Calculated properties

r2SCAN+rVV10 predicts that PdPt$_{2}$Se$_{6}$ (palladium platinum selenide) in P$\bar{3}$1m has a single-crystal elastic constant C11 of 175 GPa, a single-crystal elastic constant C12 of 61.1 GPa, a single-crystal elastic constant C13 of 36.8 GPa, a single-crystal elastic constant C33 of 41.3 GPa, a single-crystal elastic constant C44 of 30.2 GPa and a single-crystal elastic constant C15 of 19.5 GPa.